Simulation summary

orthorhombic Ta2O5 [No. 59], -0.5% biaxial strain parallel to (100) by r²SCAN+D3(BJ) → harmonic mean of the directional hole effective masses 2.218 m₀